First-principles data

Calculations on an O atom (bonded to 1 In and 2 Ga; to 1 In, 2 Ga and 1 Zn without the defect; 3.84 Å from the defect) at interstitial H (charge -1; as a hydroxyl; nearest metals Ga at 2.4 Å, In at 2.6 Å, Ga at 2.7 Å, Ga at 2.9 Å and Zn at 3.1 Å) in amorphous phase of InGaZnO$_4$ (3 K/ps quench) with r²SCAN (remark: not checked against measurements; a learned potential made the glass; metals trap two of the electrons, and in HSE06 such forms are almost never as stable as charge +1; without the cell's charged background, about 0.2 eV higher per unit of positive charge; with the core hole its sign may differ) yield an initial-state O 1s binding-energy shift (relative to its element's mean in the defect-free film) of -0.31 eV and an initial-state O 1s binding-energy shift (relative to the same atom without the defect) of -0.60 eV.